Simulation summary

trigonal TaVC (P3m1)
functional: GGA-PBEsol
formation enthalpy: -0.5 eV atom⁻¹

orthorhombic Li5InCl8 (Cmmm)
functional: r2SCAN meta-GGA
formation enthalpy: -1.9 eV atom⁻¹

cubic Gd2AgTl (Fm-3m)
functional: r2SCAN meta-GGA
formation enthalpy: -0.4 eV atom⁻¹

rock-salt SnTe (Fm-3m)
functional: r²SCAN+rVV10
formation enthalpy: -0.3 eV atom⁻¹
lab value: formation enthalpy = -61.2 kJ/mol (NaCl structure (B1), 298 K)